When MgSO4·5H2O (P-1) is calculated with r²SCAN+rVV10, the V/N is 8.3 Å3/atom. When KAgTe (P4/nmm) is calculated with r2SCAN, the V/N is 30.6 Å3/atom. We ran r²SCAN+rVV10 on stannite Cu2CdGeTe4 and found that its V/N is 28.2 Å3/atom. When CoTeSe (Pmn21) is calculated with r2SCAN, the V/N is 19.9 Å3/atom.